Simulation summary

1T-platinum ditelluride, Bi_{Pt} defect, sublattice concentration 1/9 | r2SCAN meta-GGA (remark: doubtful) | substitution energy 1.87 eV
Ta3Nb2C2N3 (space group P3m1), Ru substituting for Ta (site 1 of 3), 1 in 12 | HSE06 hybrid DFT | substitution energy 0.98 eV
N3 Nb1 Sr2 (space group C2/c), Ta_{Nb} defect, sublattice concentration 1/4 | DFT-LDA (remark: doubtful: it includes the strain energy of another functional's geometry) | substitution energy -0.62 eV
2H-CuAlO2 (space group P63/mmc), P substituting for O, 1 in 16 | r2SCAN meta-GGA (remark: doubtful) | substitution energy 8.08 eV
Ca2RuAgO6 (space group R3), K substituting for Ca (site 1 of 2), 1 in 14 | PET-OMat-S (machine-learned potential) | substitution energy 3.92 eV
YAsO (space group Cm), S substituting for O, 1 in 10 | SevenNet-l3i5 (machine-learned potential) (remark: doubtful) | substitution energy 4.11 eV
La2Pt4NiGa3 (space group C222), Si substituting for Ga (5-fold site), 1 in 9 | OFR2 (remark: doubtful: it includes the strain energy of another functional's geometry) | substitution energy -0.54 eV
Ga1 Ge1 Pt1 (space group F-43m), Cu_{Pt} defect, sublattice concentration 1/8 | DFT (PBEsol) | substitution energy 1.41 eV
La1 Mg1 Pd4 Sc2 (space group R-3m), Ta_{Sc} defect, sublattice concentration 1/8 | PET-OMAD-S (machine-learned potential) | substitution energy 1.80 eV
chalcopyrite copper aluminum diselenide (space group I-42d), Li_{Al} defect, sublattice concentration 1/8 | r2SCAN meta-GGA | substitution energy 0.78 eV
Cu1 Ir1 S2 (space group P21/m), Sn_{Ir} defect, sublattice concentration 1/8 | HSE06 hybrid DFT (remark: doubtful: it includes the strain energy of another functional's geometry) | substitution energy 1.29 eV
alpha-MoB2 (space group P6/mmm), Cl substituting for B, 1 in 16 | DFT (PBEsol) | substitution energy 4.97 eV
stannite copper zinc germanium sulfide, Pt_{Ge} defect, sublattice concentration 1/4 | SG4 | substitution energy 1.85 eV
Al5 Mo1 Rh1 W1 (space group P4/mmm), Si_{Al} defect (next to 6 Al, 2 Mo, 2 Rh and 2 W), sublattice concentration 1/20 | r2SCAN-L (remark: doubtful: it includes the strain energy of another functional's geometry) | substitution energy 0.33 eV
As4 In2 Sn1 Zn1 (space group I-42m), P_{As} defect, sublattice concentration 1/16 | DFT-LDA (remark: doubtful: it includes the strain energy of another functional's geometry) | substitution energy -0.01 eV
HfPd2Ag (space group P4/mmm), Sc substituting for Hf, 1 in 8 | r2SCAN+SOC (remark: doubtful: it includes the strain energy of another functional's geometry) | substitution energy -0.50 eV
Be2 Cd2 S7 Zn3 (space group Cm), Cu_{Cd} defect (site 2 of 2), sublattice concentration 1/6 | DFT (PBEsol) (remark: doubtful) | substitution energy 1.30 eV
chalcopyrite magnesium germanium phosphide, Mo_{Ge} defect, sublattice concentration 1/10 | PET-OMat-S (machine-learned potential) | substitution energy 1.25 eV
N2 Sc1 Y1 (space group C2), C_{N} defect (site 1 of 3), sublattice concentration 1/24 | PET-MAD-S 1.6 (machine-learned potential) | substitution energy 3.75 eV
tetragonal Zn2K3F7 (space group I4/mmm), rubidium dopant on a potassium site (12-fold site), 1 of 6 replaced | PET-OMAD-S (machine-learned potential) | substitution energy 0.09 eV
ordered Cd0.4Zn0.6O (space group Imm2), Ga_{Cd} defect, sublattice concentration 1/6 | MACE-MPA-0 (machine-learned potential) | substitution energy -1.70 eV
MgBeSi2P4 (space group I-4), Sn substituting for Si (site 2 of 2), 1 in 10 | r2SCAN meta-GGA | substitution energy 0.46 eV
Cr1 Ru2 Sn1 (space group R-3m), Cd_{Sn} defect, sublattice concentration 1/8 | PET-OMat-S (machine-learned potential) | substitution energy 1.85 eV
TaCoCuAl (space group P4mm), Au substituting for Co, 1 in 8 | DFT (PBEsol) | substitution energy 0.99 eV
strontium hafnate (space group Pnma), In_{Hf} defect, sublattice concentration 1/8 | DFT-LDA (remark: doubtful: it includes the strain energy of another functional's geometry) | substitution energy 8.58 eV
Ag2CdSnSe4 (space group I-42m), Te substituting for Se, 1 in 20 | DFT-LDA (remark: doubtful: it includes the strain energy of another functional's geometry) | substitution energy 0.32 eV
Sn2 Sr1 Te3 (space group C2/m), S_{Te} defect (site 1 of 2), sublattice concentration 1/15 | optB86b-vdW (remark: doubtful: it includes the strain energy of another functional's geometry) | substitution energy -0.47 eV
Mg2 Pb2 S3 Se1 (space group Pm), Sb_{S} defect (site 3 of 3), sublattice concentration 1/12 | TM | substitution energy 3.00 eV
Al2 Cu1 Mn1 Pt2 Ti2 (space group P-4m2), Ge_{Al} defect, sublattice concentration 1/8 | r2SCAN+SOC (remark: doubtful: it includes the strain energy of another functional's geometry) | substitution energy 1.45 eV
TiNb2Ru4Al (space group R-3m), Pb substituting for Al, 1 in 4 | r2SCAN meta-GGA | substitution energy 3.29 eV
monoclinic AlNbO4 (space group C2/m), Ta substituting for Al, 1 in 6 | r2SCAN meta-GGA (remark: doubtful) | substitution energy 2.51 eV
C2 Hf2 N1 Ti1 (space group P3m1), Se_{C} defect (next to 3 Hf and 3 Ti), sublattice concentration 1/8 | PET-OMat-S (machine-learned potential) | substitution energy 1.67 eV